When a Ru dopant on a Nb site (Ru_{Nb}) in Co₂Nb in Fd-3m (1 in 8) is calculated with r2SCAN meta-GGA, the spin polarisation in the vicinity of the Fermi level is -14.04 % and the largest local magnetic moment (spin contribution) is 1.834 μB.
When the RuHf₂Si₂ (010) surface in C2/m (6.0 Å film) is calculated with optB88-vdW (remark: doubtful: it includes the strain energy of another functional's geometry), the surface energy per unit area is 2.52 J m⁻².